{"formula": "low-density amorphous structure of InGaZnO₄ at 5.53 grams per cubic centimetre", "case": "nearest metal to an H on metal at an O vacancy holding one H (charge -1; with two electrons trapped on metals)", "xc": "r2SCAN ΔSCF", "remark": "not checked against measurements; a learned potential made the glass; some sites may ionize in a larger cell; some sites aren't minima in HSE06; some sites include a lasting rearrangement of the glass; most sites are probably less stable than at charge +1", "Ga 2p binding energy shift scatter (1σ, 15 sites where the selected atom is Ga) [eV]": 0.34}